BaPd2Ga in Pmmn / SevenNet-l3i5 (machine-learned potential) / VRH shear modulus G: 15.26 GPa / Young's modulus (Voigt–Reuss–Hill average): 41.63 GPa / polycrystalline Poisson's ratio ν (Hill average): 0.364 / vL (polycrystal): 3.168 km s⁻¹ / polycrystalline shear wave velocity: 1.464 km s⁻¹ / θD from the mean sound velocity: 169.1 K